SnReS4 (space group P-6m2) by optB88-vdW => ΔHf -0.26 eV per atom
tin tungsten oxide SnWO₅ (space group I4mm, tetragonal) by GGA-PBEsol => ΔHf -1.75 eV per atom